Ba₂TiSnO₆ (Fm-3m, cubic) was studied in LDA, where its computed widest gap near the Fermi level equals 2.917 eV and its computed gap between filled and empty levels equals 2.917 eV. Y₂RuCo (110) (Fm-3m, cubic) (film thickness 11.8 Å) was studied in PBEsol, where its work function equals 3.62 eV.